Calculated properties

amorphous 1:1:2 indium-gallium-zinc oxide, Ga atom (bonded to 5 O; 3.54 Å from the defect) at interstitial H (charge -1; as a hydroxyl; nearest metals Zn at 2.5 Å, In at 2.6 Å, Zn at 2.6 Å, Zn at 2.9 Å and Zn at 3.0 Å) by r²SCAN (remark: such values missed their lab check; a learned potential made the glass; it may ionize in a larger cell; metals trap two of the electrons, and in HSE06 such forms are almost never as stable as charge +1; includes a lasting rearrangement of the glass) -> quadrupole coupling C_Q of ⁷¹Ga 20.8 MHz, field-gradient asymmetry η 0.08
[Mn(OH)2(H2O)3] (solvent: water), distorted trigonal bipyramidal, sextet by B3LYP-D4/C-PCM with no outer waters -> highest harmonic wavenumber 3836 cm-1
gas-phase electron-impact dissociative ionization e + SiCl2(OSiH3) → SiCl(OSiH3)⁺ + Cl + 2e by B2GP-PLYP-D3(BJ)//ωB97X-D3(BJ) (remark: not checked against measurements) -> thermochemical threshold energy at 0 K 11.74 eV
ZrCp2Me2 adsorbed on α-cristobalite SiO2(101) with 4.9 single silanols per nm², coverage 0.61 × 10¹⁴ cm⁻², molecular state by RPBE-D3//r2SCAN+rVV10 (remark: the same calculation in r2SCAN+rVV10 missed its lab check) -> adsorption energy (negative if bound) -0.75 eV
Pd in Fm-3m, in shear on (111) along [1-10], other stresses relaxed by r²SCAN (remark: a lower, probably false magnetic state was set aside) -> distance between the Pd-Pd neighbours that the load stretches most (at 21% shear strain) 3.073 Å
monoclinic hafnium oxide, Ti interstitial defect (Ti(i)), charge -1, spin 1/2, about C1 symmetry, nucleus: Ti with 6 O at 2.05 to 2.64 Å and 3 Hf at 2.51 to 2.79 Å, part of the defect and with the most spin by HSE06 -> net spin on the atom (in its Voronoi cell) 0.475 electrons, net s spin on the atom (in its PAW sphere) 0.010 electrons, net p spin on the atom (in its PAW sphere) 0.029 electrons, net d spin on the atom (in its PAW sphere) 0.361 electrons
CNH2* → NH2* + C* on the Ni-terminated δ-Ni2Si(100) surface (b < a < c) by optB88-vdW//rev-vdW-DF2 (remark: the same calculation in rev-vdW-DF2 missed its lab check; the surface itself rearranges) -> activation barrier from the adsorbed reactant 1.17 eV
nonpolar layered hexagonal ZnO with its layers kept flat and 25% of its cation sites taken by Mg in unbroken chains along c, fully relaxed Zn36Mg12O48 supercell by HSE06 on r2SCAN+rVV10 geometries (remark: not checked against measurements) -> energy relative to the wurtzite phase 86.9 meV per formula unit
CH2CHN(CH2)CH2* dissociation to CH2CHNCH2* + CH2* on NiSi2(111)-Si by RPBE//rev-vdW-DF2 (remark: not checked against measurements) -> reaction energy (each species adsorbed separately) 0.50 eV
gaseous SnCl(OH)2, name: chlorodihydroxotin by binary-encounter-Bethe (BEB) theory on Hartree-Fock orbitals with an ωB97M-V threshold (remark: not checked against measurements) -> electron-impact ionization rate coefficient (Maxwellian electrons, kT = 2 eV) 1.8e-16 m³/s, electron-impact ionization rate coefficient (Maxwellian electrons, kT = 3 eV) 1.6e-15 m³/s, electron-impact ionization rate coefficient (Maxwellian electrons, kT = 5 eV) 1.1e-14 m³/s, electron-impact ionization rate coefficient (Maxwellian electrons, kT = 10 eV) 6.3e-14 m³/s
gaseous Ti(NH2NH)Br3 by ωB97X-D3(BJ) -> dipole moment 5.80 D
TiO2 in the rutile structure with Zn on 2 of the Ti sites and vacancies on 2 of the O sites in 8 formula units, lowest-energy configuration found, relaxed to zero stress, space group P1, ideal rutile axes with a ≤ b, single domain at 0 K and constant strain by GGA-PBEsol (remark: the same calculation in r2SCAN+rVV10 missed its lab check; the rutile cell is probably only metastable; the cell is polar, so this may be a frozen ferroelectric's response; undoped rutile TiO2 comes out much too soft) -> permittivity between fields of ±1 MV/cm (along a) 36.8, polarization induced by 1 MV/cm (along a, in the stiffer sense) 3.15 μC/cm², energy density stored at 1 MV/cm (along a, in the stiffer sense) 1.56 J/cm³, polarization induced by 1 MV/cm (along a, in the softer sense) 3.20 μC/cm², energy density stored at 1 MV/cm (along a, in the softer sense) 1.59 J/cm³